Computed values

Task: estimate the r²SCAN result for the Nb_Si defect in lanthanum oxyorthosilicate (space group P21/c, #14) (1 in 4).
Answer: substitution energy 2.6 eV

Q: What does r²SCAN give for the Cr_Al^0 defect in ZnCrAlS4 (space group Imma, #74) (28-atom cell, from the pure elements)?
A: The energy of formation is 0.5 eV.

Q: What does PBEsol+DMFT give for the (100) face of PdNiP (space group P4/nmm, #129) (14.3 Å film)?
A: The largest local d moment surviving at long times in the paramagnet is 0.056 μB, the largest instantaneous d-shell moment m_inst is 1.004 μB and the ratio of the quasiparticle effective mass to the band mass is 1.149.

Task: estimate the r²SCAN result for a slab model of the (100) surface of Ta2Al3 (about 9 Å thick, with Ge for the outermost Al).
Answer: DOS within ~0.2 eV of E_F 0.439 states/eV per atom

Q: What does r²SCAN give for CoNiIn12 (space group I4/mmm)?
A: The density is 7.654 g cm⁻³, the average nearest-neighbor distance around Ni (CN = 8) is 2.713 angstrom and the average nearest-neighbor distance around Co (CN = 8) is 2.692 angstrom.

Q: What does LDA give for AgCu2PS4 (space group Pmn21, #31)?
A: The calculated largest energy gap near the Fermi level is 0.924 eV and the calculated energy gap between occupied and unoccupied states is 0.924 eV.

Task: estimate the r²SCAN+SOC result for the (110) face of BaSrIn (space group F-43m, #216) (14.4 Å film).
Answer: DOS within ~0.2 eV of E_F 1.468 states/eV per atom

Q: What does r²SCAN give for Ba2ZrMnO6 (space group Fm-3m, #225) (remark: not the ground state)?
A: The Hill-averaged Poisson ratio is 0.235, the polycrystalline longitudinal sound velocity is 7.016 km s⁻¹, the aggregate shear-wave velocity V_S is 4.127 km s⁻¹ and the Θ_D (elastic) is 576.8 K.

Task: estimate the GGA-PBEsol result for the V_O^0 defect (site 1 of 2) in NdH2O2Cl (space group P21/m, #11) (24-atom cell, from the pure elements).
Answer: energy of formation 4.2 eV

Q: What does r²SCAN give for the Cu_Sc^0 defect in CaSc2Cu9 (space group C2/m, #12) (36-atom cell) (remark: doubtful: the k-mesh, or the interpolation on it, may be too coarse)?
A: The DOS within ~0.4 eV of E_F is 0.528 states/eV per atom.

Task: estimate the r²SCAN result for Ti6AlSnC2 (space group Fm-3m, #225).
Answer: compression modulus 161 GPa

Task: estimate the r²SCAN+D3(BJ) result for the V_Cl^0 defect in Hg3As2Cl2 (space group P-1, #2) (35-atom cell).
Answer: mean outward NN displacement Δr around the defect -2.160 angstrom and maximum host-atom displacement 2.162 angstrom

Task: estimate the GGA-PBEsol result for the Rh_Mg defect in cubic magnesium peroxide (1 in 8).
Answer: substitution energy 5.4 eV

Q: What does WC give for a neutral Si vacancy in ZnSiO3 (space group Pnma) (40-atom cell, from the pure elements) (remark: doubtful: it includes the strain energy of another functional's geometry)?
A: The energy of formation is 12.8 eV.

Task: estimate the LDA result for the (001) face of CsVSe2 (space group C2/c, #15) (8.0 Å film).
Answer: magnetic moment 0.5 μ_B/atom

Task: estimate the r²SCAN result for the As_Se defect in HgZnSe2 (space group P-4m2, #115) (1 in 16).
Answer: substitution energy 1.6 eV

Q: What does GGA-PBEsol give for the (010) face of FePtCu (space group Imm2, #44) (9.1 Å film)?
A: The DOS within ~0.2 eV of E_F is 0.756 states/eV per atom, the DOS spin polarization near E_F is -57.48 % and the largest on-site spin moment is 3.067 μB.

Task: estimate the HSE result for H substituting for O in LaNiO3 (space group R-3c) (1 in 24) (remark: doubtful).
Answer: total spin moment m_s of the cell 9 μB

Q: What does PET-MAD-S 1.6+D3(BJ) (machine-learned potential) give for Rb2KNaPb4Sb4 (space group Cm, #8)?
A: The aggregate shear-wave velocity V_S is 1.527 km s⁻¹ and the Θ_D (elastic) is 151.7 K.

Task: estimate the r²SCAN result for Pb substituting for Ag in Sr3CaAg4 (space group P4/mmm) (1 in 16).
Answer: a-axis length 5.473 angstrom, cell length c 7.710 angstrom, mean distance between the dopant and its 14 nearest neighbours 3.598 angstrom and relative variation of the volume per atom 1.285 %

Task: estimate the PBEsol+DMFT result for the V_Mn^0 defect in ZrMnPt2 (space group I4/mmm, #139) (32-atom cell).
Answer: largest local d moment surviving at long times in the paramagnet 3.834 μB and largest instantaneous d-shell moment m_inst 3.935 μB

Q: What does HSE give for RbKS (space group Pnma, #62)?
A: The a-axis length is 8.300 angstrom, the length of lattice vector b is 4.999 angstrom, the cell length c is 9.505 angstrom, the density is 2.638 g cm⁻³, the mean distance to the closest neighbouring atom is 3.222 angstrom and the minimum atomic pair distance r_min is 3.146 angstrom.

Q: What does HSE give for In4S3Se3 (space group Cm, #8)?
A: The calculated largest energy gap near the Fermi level is 1.802 eV and the calculated energy gap between occupied and unoccupied states is 1.802 eV.

Task: estimate the revTPSS result for Y2AlCo3 (space group R-3m, #166).
Answer: DOS within ~0.4 eV of E_F 1.077 states/eV per atom

Q: What does r²SCAN give for the (11-20) face of BaAuO2 (space group R-3m, #166) (6.3 Å film)?
A: The WF is 4.5 eV.

Q: What does HSE give for the (100) face of CaBiO2I (space group I4mm, #107) (4.0 Å film)?
A: The ionization potential is 6.1 eV.

Task: estimate the r²SCAN+D4 result for the (010) face of InGa4AlSb6 (space group Cm, #8) (13.1 Å film).
Answer: γ_surf 0.6 J/m²

Q: What does r²SCAN+SOC give for the Lu_Ba defect in BaLaSi2 (space group P21/m, #11) (1 in 8) (remark: doubtful: it includes the strain energy of another functional's geometry)?
A: The substitution energy is 0.6 eV.

Q: What does GFN1-xTB (tight binding) give for Sn substituting for C in Si4CGe3 (space group P3m1) (1 in 4)?
A: The DOS within ~0.4 eV of E_F is 0.335 states/eV per atom.

Q: What does TASK give for the (11-20) surface of Rb2NaMnH6 (space group P-3m1) (11.9 Å film)?
A: The magnetic moment is 0.4 μ_B/atom.

Q: What does r²SCAN give for LiAgCl2 (space group P-4m2)?
A: The calculated largest energy gap near the Fermi level is 3.035 eV and the calculated energy gap between occupied and unoccupied states is 3.035 eV.

Task: estimate the GGA-PBEsol result for Ti2Ru4PtAl3 (space group R3m).
Answer: DOS within ~0.4 eV of E_F 0.367 states/eV per atom